Crystal; Space group; Case; Functional; Remark; Result
amorphous ternary oxide containing indium and gallium in a mole ratio of 1 to 5; -; "O atom (bonded to 1 In and 2 Ga; 3.54 Å from the defect) at interstitial H (charge -1; as a hydroxyl; nearest metals Ga at 2.5 Å, In at 2.7 Å, Ga at 2.7 Å, Ga at 2.9 Å and Ga at 2.9 Å)"; DFT (r2SCAN); "not checked against measurements; a learned potential made the glass; metals trap two of the electrons, and in HSE06 such forms are almost never as stable as charge +1; without the cell's charged background, about 0.2 eV higher per unit of positive charge; with the core hole its sign may differ"; "O 1s binding energy shift without final-state effects, relative to the O average in the defect-free film -0.10 eV; ΔE_B(O 1s, initial state) with respect to the same site in the defect-free cell 0.06 eV"
amorphous ternary oxide containing indium and zinc in a mole ratio of 1 to 3; -; "O atom (neighbours Zn at 1.85 Å (which has 3 O), Zn at 1.89 Å (4 O), Zn at 1.89 Å (4 O); 3.74 Å from the defect) at an O vacancy (charge 0; the missing O was bonded to 1 In and 3 Zn; nearest metals Zn at 1.8 Å, Zn at 1.9 Å, In at 2.2 Å, Zn at 2.8 Å and Zn at 3.4 Å), broadening of 1 eV, energy axis shifted so the ZnO peak matches experiment"; r²SCAN with a full core hole; "such values missed their lab check; a learned potential made the glass"; "oxygen K-edge XAS onset (0.25 Mb cross-section threshold) 531.74 eV; center of gravity of the O K-edge absorption from 528 to 548 eV 538.72 eV; energy of the 1st of 4 peaks in the oxygen K-edge X-ray absorption spectrum 534.7 eV; O K-edge NEXAFS peak energy (2nd peak out of 4) 536.9 eV; oxygen K-edge NEXAFS peak position (3rd peak out of 4) 539.9 eV; O K-edge XAS peak position (4th of 4 peaks) 544.1 eV"
surface reaction SiH4* → SiH3* + H* over Rh(111) at a Me-amd coverage of 2.5 per nm²; -; 1.57 nm² cell, Me-amd: N,N'-dimethylacetamidinate; harmonic transition-state theory on r²SCAN+rVV10//rev-vdW-DF2; "the same calculation in rev-vdW-DF2 missed its lab check on clean surfaces' barriers; the path may rise further; only an estimate, as no saddle converged; the slab's lower magnetic state isn't used"; log10(s_r) at 300 °C, with s_r the reactive sticking coefficient without blocking by the layer -1.4
IrO2; P4_2/mnm; vacancy-mediated Fe diffusion, substitutional on the Ir site, paired with V_Ir; RPBE on r²SCAN geometries; not checked against measurements; vacancy–solute binding energy, positive for attraction 0.00 eV
Al-vacancy defect near the interface of pseudomorphically strained Al0.25Ga0.75N on GaN(0001); -; 6.1 Å into the Al0.25Ga0.75N from interface 2, the N-face (000-1) of GaN against Al0.25Ga0.75N, site bonded to 4 N; TASK; "one site in one model; the defect moves or rebonds away from this site; the same calculation in HSE06 missed its lab check"; effective correlation energy U_eff at charge state +3 1.23 eV
clean (10-10) facet of GaN; -; "etch step *GaBr + HBr(g) → *GaBr-Br + H (on 1 N), where Br is shared with Ga (HBr splitting its H-Br bond; once the site has reacted with 1 HBr), 0.99 nm² slab model"; RPBE//r²SCAN+rVV10; "not checked against measurements; a barrierless path may exist; the molecule first splits at other atoms; the product isn't quite the equation's; the saddle may be that of another motion"; E_a,rev (from an intermediate) 2.27 eV
4H-SiC; -; Sc_Si–Ti_Si pair, 4H polytype, charge 0, spin 1/2, on the quasi-cubic site of Si and the quasi-cubic site of Si, about C1 symmetry, nucleus: Ti with 4 C at 1.93 to 2.02 Å, part of the defect, 5.13 Å from the atom with the most spin; DD-PBE0 on HSE06 geometries; transition-metal guests' couplings missed their lab check; "⁴⁷Ti Fermi contact term a_iso -0.08 MHz; dipolar hyperfine constant T for ⁴⁷Ti (A∥ = a_iso + 2T) 0.03 MHz"
single Ge adatom on diamond(111):H with every top C atom bearing one H; -; -; transition-state theory on r²SCAN+rVV10; "this method missed its lab check on barriers; only a scale, as the barrier is under 3 kT"; "single-path hopping rate in the most favourable direction at 25 °C 8.4e+10 s⁻¹; single-path hopping rate in the most favourable direction at 100 °C 1.4e+11 s⁻¹; single-path hopping rate in the most favourable direction at 250 °C 2.7e+11 s⁻¹; single-path hopping rate in the most favourable direction at 400 °C 3.7e+11 s⁻¹"
bare buckled-dimer Si(100)-p(2×2) surface; -; "band of the twist of CH2 bonded to C and N (mixed with the wag of CH2 bonded to C and N; 4 modes per cell) at the reacting site after the step Hf(NEtMe)4 → Hf(NEtMe)3* + NEtMe*, A_cell = 1.2 nm²"; DFT (PBEsol); "not checked against measurements; the product may have lower forms"; integrated IR absorption intensity per cell, polarised along the surface normal 1.5 km/mol
B1 MgO; -; Ti_Mg–H_i pair, charge -1, spin 1, about C3v symmetry, nucleus: O with 6 Mg at 2.00 to 2.23 Å and 1 H at 2.05 Å, 3.74 Å from the atom with the most spin; hybrid DFT (HSE06); -; "¹⁷O HFC principal value A_ii (lowest in magnitude) 2.84 MHz; intermediate-magnitude principal value of the ¹⁷O hyperfine tensor 2.84 MHz; ¹⁷O principal hyperfine coupling constant (largest in magnitude) 3.59 MHz; core-polarization contribution to the ¹⁷O isotropic hyperfine coupling constant -0.35 MHz"
the gas-phase dissociation LaCl2(OiPr) → LaCl2 + OiPr; -; -; CCSD(T)//ωB97X-D3(BJ); not checked against measurements; bond dissociation energy at 0 K 5.18 eV
Cl/β-Si3N4(0001) (single adatom, clean surface); -; -; rev-vdW-DF2; "not checked against measurements; the adatom is metastable, as it's lower once it enters or rearranges the surface; the surface is metastable, as it has a lower form"; adsorption energy referenced to the isolated gas-phase atom (negative if bound) -3.224 eV
amorphous In-Zn oxide (In:Zn = 2:1); -; "In atom (with a share of the trapped electrons; neighbours O at 2.14, 2.16, 2.21 and 2.62 Å; nearest metal Zn at 2.65 Å; 3.39 Å from the defect) at interstitial H (charge -1; as a hydroxyl; nearest metals Zn at 2.4 Å, Zn at 2.6 Å, In at 2.7 Å, In at 2.8 Å and In at 2.8 Å)"; LAK on r²SCAN geometries; "such values missed their lab check, which had only other elements; a learned potential made the glass; it may ionize in a larger cell; metals trap two of the electrons, and in HSE06 such forms are almost never as stable as charge +1"; "indium-115 quadrupolar coupling C_Q -341 MHz; quadrupolar asymmetry parameter η_Q 0.64"
interstitial oxygen near the interface between HfO2 and Si(001); -; 0.5 Å into the amorphous HfO2 from interface 1, the upper (001) face of Si against HfO2, bonded to 1 Hf + 2 Si at charge 0, bonded to 1 Hf + 1 Si at charge -2; DFT (r2SCAN); "one site in one model; one charge is only metastable; includes a wider rearrangement of the stack; its rebonding leaves an atom further out short of a bond; not converged with the cell's size; the same calculation in HSE06 missed its lab check"; ε(-1/-2) − E_VBM, Si -0.85 eV
wurtzite Al0.67Sc0.33N(0001) thin-film capacitor with its top and bottom Mo(110) electrodes shorted together; -; 8 cation planes thick, ordered alloy with zigzag chains of the rarer cation, bcc Mo strained to fit the film, abrupt single-domain model, with Nb in place of the metal of the electrode's first plane at its top interface, polarized away from the top interface; LDA on r²SCAN+rVV10 geometries; the same calculation in HSE06 missed its lab check; "n-type Schottky barrier with polarisation pointing away from the interface 0.47 eV; E_C − E_F at the interface that the polarisation points towards 1.15 eV; hole barrier height for polarization directed away from the interface 2.35 eV; E_F − E_V at the interface that the polarisation points towards 1.68 eV"
monoclinic ZrO2; P21/c; Hf on Zr's site next to N on O's site, charge 0, spin 1/2, on the O site with 3 Zr at a mean 2.09 Å, about C1 symmetry, nucleus: Zr with 6 O at 2.07 to 2.28 Å and 1 N at 2.12 Å, 2.12 Å from the atom with the most spin; PBEsol on HSE06 geometries; "this charge is never the stable one; the isotropic part lacks core polarization"; ⁹¹Zr dipolar hyperfine term T (A∥ = a_iso + 2T) -1.73 MHz
InN (P63mc) with Sn on 2.78% of the In sites (8.9×10²⁰ cm⁻³); -; periodic array of neutral dopants, at the undoped r2SCAN lattice, no spin-orbit coupling; HSE06 on r²SCAN geometries; this method missed its lab check; computed change in the gap between the host-like VBM and CBM on doping -0.110 eV
amorphous ternary oxide containing indium and gallium in a mole ratio of 1 to 2; -; O atom (neighbours Ga at 1.98 Å (which has 5 O), In at 2.13 Å (5 O), Ga at 2.14 Å (6 O), In at 2.22 Å (6 O)), pristine, quenched model 2, 1 eV broadening, energies calibrated against the measured ZnO peak; r²SCAN with half a core hole; "such values missed their lab check; a learned potential made the glass"; "oxygen K-edge XAS onset (0.25 Mb cross-section threshold) 531.87 eV; center of gravity of the O K-edge absorption from 528 to 548 eV 538.72 eV; energy of the 1st of 2 peaks in the oxygen K-edge X-ray absorption spectrum 535.2 eV; O K-edge NEXAFS peak energy (2nd peak out of 2) 538.0 eV"
hydroxylated anatase TiO2(001) with 4.7×10¹⁴ cm⁻² terminal OH groups; -; "reaction O-Ti(NMe2)3* → O-Ti(NMe2)(NMeCH2)* + HNMe2 (hydrogen transfer between ligands; following O-H* + Ti(NMe2)4 → O-Ti(NMe2)3* + HNMe2; the grafted Ti is bonded to one O of the surface), lateral cell area of 1.28 nm²"; transition-state theory on HSE06-D3(BJ)//r²SCAN+rVV10; "not checked against measurements; the products lie above the transition state; the starting surface has a lower form"; "log10 of the rate constant in s⁻¹ at 100 °C -7.8; log10 of the rate constant in s⁻¹ at 200 °C -3.6; log10 of the rate constant in s⁻¹ at 300 °C -0.8; log10 of the rate constant in s⁻¹ at 400 °C 1.2"
H loss from SiH3I* to give SiH2I* and H* on the Si-terminated (210) facet of HfSi (axis convention b < c < a); -; -; rev-vdW-DF2; "the barrier may be far too high, as the path may not begin at the reactant's lowest pose; it probably has a faster way to split"; "r(Si···H) of the scissile bond in the transition structure 1.98 Å; transition-state imaginary-mode wavenumber with immobile slab atoms, sign dropped 343 cm^-1; net Bader charge of the adsorbate at the transition state -0.85 e; E_ZPE(TS) − E_ZPE(IS) -0.07 eV"
gaseous AlCl3(NCMe); -; name: (acetonitrile)trichloroaluminium; G0W0@ωB97X-D3(BJ)//ωB97X-D3(BJ); not checked against measurements; "binding energy of occupied level 8 counted down from the HOMO, degenerate levels counted once 18.0 eV; binding energy of occupied level 9 counted down from the HOMO, degenerate levels counted once 19.6 eV; binding energy of occupied level 10 counted down from the HOMO, degenerate levels counted once 24.2 eV; binding energy of occupied level 11 counted down from the HOMO, degenerate levels counted once 26.9 eV; binding energy of occupied level 12 counted down from the HOMO, degenerate levels counted once 31.3 eV"
AlH3(N(CH3)3) adsorbed on Al-terminated γ-TiAl(110) precovered with 6.6 I per nm²; -; 1.37 nm² cell; rev-vdW-DF2; "the layer rearranges into a higher form than its reference, and a lower one may exist; it may split as it lands; may include a further rebuilding of the surface"; "shortest Al_ads–Al_surf distance 3.02 Å; shortest H–Al bond length between adsorbate and surface 1.75 Å; shortest H–Ti bond length between adsorbate and surface 1.87 Å; Al-N bond length of the adsorbed species 2.10 Å; C-N bond length of the adsorbed species 1.49 Å; longest Al-H bond length in the adsorbate 1.94 Å"
surface-fluorinated α-Al2O3(0001), 15.3 F nm⁻²; -; reaction Al* + 3 F* + CH3SH(g) → Al vacancy + AlF2(SCH3)(g) + HF(g) at a top Al atom (originally bonded to 3 O and 3 F), A = 1.37 nm² per surface cell; RPBE//r²SCAN+rVV10; r2SCAN+rVV10 missed its lab check on which materials etch; overall reaction energy, normalised to the number of atoms removed 3.12 eV
short-circuited capacitor of tetragonal P4mm PbZr0.5Ti0.5O3(001) with Ni-terminated NiAl(001) electrodes; -; 17 cation planes thick, ending in (Zr,Ti)O2, ordered alloy, CsCl-type NiAl strained to fit the film, abrupt single-domain model; PBEsol on r²SCAN+rVV10 geometries; "not checked against measurements; carriers spilled into the film in r2SCAN+rVV10, so barriers and fields reflect a pinned band edge, not the interface"; electric field across the film thickness (negative when opposing the polarisation) -3.7 MV/cm